{"formula": "iron(II) selenide", "sg": "P4/nmm", "xc": "r2SCAN", "density [g/cm³]": 5.02, "cohesive energy [eV/atom]": 4.01, "measured": "density = 6.7 g/cm³ (300 K), cohesive energy = 707 kJ/mol (heats of formation)"}
{"formula": "rubidium hexafluoroplatinate(IV)", "sg": "P-3m1", "xc": "r²SCAN+rVV10", "density [g/cm³]": 5.66, "energy above competing phases [meV/atom]": -79, "cohesive energy [eV/atom]": 3.88}